DFT results

Ta5Mo2 (R-3m), (0001) surface, 13.0 Å thick film; LDA; theoretical bandgap energy 0.00 eV
CaY2O4 (Fd-3m), V substituting for Y, 1 in 16; GGA-PBEsol; cell spin magnetic moment 2 μ_B; largest single-site spin moment (m_max) 1.572 μ_B
PdGa5 (I4/mcm), Ni substituting for Pd, 1 in 4; AM05; substitution energy E_sub 0.48 eV
ordered Ba1.5Sr1.5Mg (Immm), (010) surface, 8.9 Å thick film; SG4; N(E) within ~0.2 eV of EF 1.373 states/eV per atom
SrY2Sn9 (P4/mmm); r2SCAN-L; N(E) within ~0.4 eV of EF 0.484 states/eV per atom
Ag4Al5 (P-1), (100) surface, 8.1 Å thick film; r²SCAN (remark: doubtful); N(E) within ~0.2 eV of EF 0.388 states/eV per atom
SrCa3Zr4O12 (P-42m); GGA-PBEsol; volume 13.1 Å3/atom
Pt3GaO8 (R-3m), Ga_Pt⁰, periodic cell with 24 atoms; GAM; N(E) within ~0.4 eV of EF 0.682 states/eV per atom
AsP (C2/m); GGA-PBEsol (remark: doubtful: it includes the strain energy of another functional's geometry); ΔHf 0.10 eV per atom
PdPS (P213), neutral P interstitial, 24-atom cell, from the pure elements; GGA-PBEsol; defect formation enthalpy ΔHf 2.66 eV
ZrRuAu2 (P4/mmm), V_Ru⁰, periodic cell with 32 atoms; GGA-PBEsol (remark: doubtful); N(E) within ~0.4 eV of EF 0.454 states/eV per atom
UFeSi (Pnma), (010) surface, 7.7 Å thick film; SOGGA (remark: doubtful: it includes the strain energy of another functional's geometry); surface formation energy 2.31 J/m^2
Nb2CSb (R-3m), (11-20) surface, 9.8 Å thick film; r²SCAN; N(E) within ~0.2 eV of EF 0.619 states/eV per atom
Ca4IrO6 (R-3c), La substituting for Ca (8-fold site), 1 in 16; TASK (remark: doubtful: the cells may differ in a second way, such as a distortion that only some of them made, so their differences needn't come from the stated change); theoretical largest gap near EF 2.856 eV
SnPb5S3TeSe2 (Cm); HSE; theoretical bandgap energy 0.84 eV
MgRh4Zn2Ge (P4/mmm), V_Ge⁰, periodic cell with 32 atoms; r²SCAN; N(E) within ~0.4 eV of EF 0.470 states/eV per atom